DFT results

A tantalum-on-niobium substitution in MoNbSeTe3 [P3m1] (1 out of 4) was studied in r2SCAN, where its DOS within ~0.4 eV of E_F equals 0.331 states/eV per atom, its spin polarization around the Fermi energy equals -17.24 %, its total magnetization of the cell equals 3.302 Bohr magnetons and its maximum spin magnetic moment on a single atom equals 0.596 Bohr magnetons.
Pd3In [Pmmn] was studied in r2SCAN, where its DOS within ~0.4 eV of E_F equals 0.442 states/eV per atom.
Within PBEsol, a zinc-on-cobalt substitution (site 4 of 4) in ordered CoGe0.625Si0.375 [R3] (1 out of 16) is found to have a DOS within ~0.4 eV of E_F of 0.405 states/eV per atom.
Within PBEsol, a manganese-on-titanium substitution in γ-CuTi (1 out of 16) is found to have a DOS within ~0.4 eV of E_F of 0.642 states/eV per atom, a spin polarization around the Fermi energy of 5.19 %, a total magnetization of the cell of 1.879 Bohr magnetons and a maximum spin magnetic moment on a single atom of 2.459 Bohr magnetons.